DFT results

At the DFT-HSE06 level, BaSn2S4 (Pnma) shows a calculated min. direct gap of 2.16 eV, a calculated electronic band gap Eg with SOC included of 2.03 eV and a calculated direct gap Eg,dir with spin-orbit coupling included of 2.15 eV.
According to DFT-HSE06, Rb2ZrTiS5 (No. 36) has a calculated min. direct gap of 2.70 eV and a calculated electronic band gap Eg with SOC included of 2.58 eV.